We ran DFT (r2SCAN) on Cu4HfS4 (space group I-42m) and found that its B/G ratio is 2.20, its vl is 4.75 km/s, its transverse sound velocity is 2.53 km/s, its average sound velocity is 2.82 km/s, its characteristic Debye temperature Θ is 320 K and its κph,min is 0.79 W/mK.
We ran DFT (r2SCAN) on LiMgAl3H12 (space group P21/c) and found that its number of 3p electrons per aluminum atom in filled states is 1.7, its occupied Al 3p band centre relative to the VBM is -1.22 eV, its number of 1s electrons per hydrogen atom in filled states is 1.3 and its occupied H 1s band centre relative to the VBM is -1.67 eV.
When C12H16Br2CuN4O2 (space group P-1) is calculated with r²SCAN+rVV10 shifted to the HSE06 gap, the zero-frequency electronic refractive index is 1.78, the optical permittivity ε_opt is 3.18, the index of refraction n for 589 nm light is 1.84, the Δn(λ → ∞) is 0.222, the birefringence Δn at 589 nm is 0.232 and the direct absorption onset at α = 1 μm⁻¹ is 2.78 eV.
When AgPd₇As₂ (space group I4/mmm) is calculated with DFT (r2SCAN), the real part of the dielectric function at 633 nm is -3.7 and the imaginary part of the dielectric function at 633 nm is 15.
We ran DFT (r2SCAN) on IrRhZrY (space group P4mm) and found that its number of 4d electrons per yttrium atom in filled states is 2.1, its occupied Y 4d band center relative to the Fermi level is -2.82 eV, its number of 4d electrons per zirconium atom in filled states is 2.9, its occupied Zr 4d band center relative to the Fermi level is -3.42 eV, its number of 4d electrons per rhodium atom in filled states is 8.4 and its occupied Rh 4d band center relative to the Fermi level is -2.88 eV.
When Pd₂CuKF₈ (space group P-1) is calculated with r²SCAN shifted to the HSE06 gap, the zero-frequency electronic refractive index is 1.98, the optical permittivity ε_opt is 3.93, the Δn(λ → ∞) is 0.342, the birefringence Δn at 589 nm is 1.903, the direct absorption onset at α = 1 μm⁻¹ is 1.96 eV and the computed absorption threshold measured from the band-gap energy is 0.03 eV.
We ran r²SCAN shifted to the HSE06 gap on LaMg2NbN4 (space group Pmn21) and found that its direct absorption onset at α = 1 μm⁻¹ is 4.05 eV, its computed absorption threshold measured from the band-gap energy is 0.54 eV, its direct absorption onset at α = 10 μm⁻¹ is 4.33 eV, its direct absorption coefficient at 589 nm is 0.00 per μm and its limiting efficiency of a 0.5-micrometre-thick solar cell based on the direct absorption spectrum is 0.0 %.
We ran r²SCAN+U on RuPaCrO₆ (space group P-31c) and found that its in-plane (ab) hole effective mass is 3.3 m_e and its hole effective mass along the c axis is 1.9 m_e.